Calculated properties

## CsF6K2Sc (space group P21/c, monoclinic)
DFT-r2SCAN results
quadrupole coupling size (K): 2.70 MHz
highest NQR line (K): 1.48 MHz
field gradient Vzz (Sc): -1.25 ×10²¹ V/m²
field gradient's asymmetry (Sc): 0.55
quadrupole coupling size (Sc): 6.64 MHz
highest NQR line (Sc): 1.38 MHz

## Br6HgKU (space group P-31c, trigonal)
r2SCAN+U results
quadrupole coupling size (Br): 92.8 MHz
highest NQR line (Br): 47.2 MHz

## Co6Sc3Si2 (space group Im-3m, cubic)
DFT-r2SCAN results
quadrupole coupling size (Co): 18.1 MHz
highest NQR line (Co): 3.54 MHz
field gradient Vzz (Si): 2.67 ×10²¹ V/m²
field gradient's asymmetry (Si): 0.00

## MoP2V (space group P-3m1, trigonal)
DFT-r2SCAN results
quadrupole coupling size (Mo): 1.93 MHz
highest NQR line (Mo): 0.578 MHz
field gradient Vzz (P): -2.13 ×10²¹ V/m²
field gradient's asymmetry (P): 0.00

## Cl10ORe2Tl3 (space group I4/mmm, tetragonal)
r2SCAN+rVV10 results
quadrupole coupling size (O): 2.28 MHz
highest NQR line (O): 0.680 MHz

## MgRhSc2 (space group P4/mmm, tetragonal)
DFT-r2SCAN results
quadrupole coupling size (Mg): 2.32 MHz
highest NQR line (Mg): 0.695 MHz
field gradient Vzz (Rh): -1.83 ×10²¹ V/m²
field gradient's asymmetry (Rh): 0.00

## InLa2Pt3Zn4 (space group P-4m2, tetragonal)
DFT-r2SCAN results
quadrupole coupling size (In): 107 MHz
highest NQR line (In): 17.8 MHz

## CoSiSr (space group P4/nmm, tetragonal)
r2SCAN+rVV10 results
quadrupole coupling size (Co): 28.9 MHz
highest NQR line (Co): 6.18 MHz
field gradient Vzz (Si): 1.62 ×10²¹ V/m²
field gradient's asymmetry (Si): 0.00

## CaGeIn2 (space group P4/mmm, tetragonal)
DFT-r2SCAN results
quadrupole coupling size (In): 93.9 MHz
highest NQR line (In): 15.3 MHz
field gradient Vzz (Ge): 13.3 ×10²¹ V/m²
field gradient's asymmetry (Ge): 0.00
quadrupole coupling size (Ge): 63.1 MHz
highest NQR line (Ge): 10.5 MHz

## LaPd4Au2 (space group I4/mmm)
DFT-r2SCAN results
quadrupole coupling size (Pd): 167 MHz
highest NQR line (Pd): 48.8 MHz

## NbPd2Ti3 (space group P4/mmm, tetragonal)
DFT-r2SCAN results
quadrupole coupling size (Pd): 106 MHz
highest NQR line (Pd): 31.7 MHz

## ScSi2Zr2 (space group P4/mbm, tetragonal)
DFT-r2SCAN results
quadrupole coupling size (Zr): 18.0 MHz
highest NQR line (Zr): 5.36 MHz
field gradient Vzz (Si): 2.20 ×10²¹ V/m²
field gradient's asymmetry (Si): 0.13